Computed values

Compound & Symmetry & Case & Method & Remark & Result \\
\hline
cubic AlN & Fm$\bar{3}$m & C-on-N substitution, dopant: C, 6.25% & PBEsol & doubtful & total spin moment per cell 0.341 μ_B; largest single-site spin moment (m$_{max}$) 0.066 μ_B \\
1T-S$_{2}$Sn & - & sheet, thickness of 2 layers & PBE+D3(BJ) & - & avg. NN distance r$_{NN}$ 2.583 Å; separation of the outermost nuclei along the surface normal 8.793 Å; mean interlayer spacing ⟨d⟩ 5.829 Å \\
GeSi9 & Cm & neutral Ge-on-Si antisite (site 2 of 9), 30-atom cell & r2SCAN & - & average outward movement of the atoms coordinating the defect site 0.034 Å; displacement d$_{max}$ of the most displaced host atom 0.035 Å \\
triclinic Al$_{4}$GaInN$_{6}$ & P1 & - & PBEsol & - & mean Al–neighbor distance (4 nearest neighbors) 1.903 Å \\